Calculated properties

DFT-HSE06 run on ordered Ga0.4Al0.6Sb [R3m, no. 160], pressurized to 4 GPa finished: calculated minimum direct energy gap = 1.497 eV
N12-SX run on TiSiC2 [P-4m2], +2.4% uniaxial strain along [100] finished: calculated minimum direct energy gap = 1.884 eV
B1WC run on TiRuAl2 [F-43m] finished: calculated minimum direct energy gap = 1.183 eV
GFN1-xTB (tight binding) run on AlB4N5 [I-4m2], +2% uniaxial strain along [110], other dimensions held finished: calculated minimum direct energy gap = 2.204 eV
MS2 run on ordered K0.5Na0.5MgP [P4mm, no. 99] finished: calculated minimum direct energy gap = 1.991 eV
DFT-HSE06 run on Tl2Pb2S3 [C2/m, no. 12] finished: calculated minimum direct energy gap = 1.322 eV
DFT-PBEsol run on B2NP [Pmc21], +2.4% biaxial strain in the (001) plane finished: calculated minimum direct energy gap = 0.780 eV
DFT-PBEsol run on Ba2HgO2Br2 [C2/m, no. 12], uniaxial strain ε = +1.2% along [001] finished: calculated minimum direct energy gap = 3.728 eV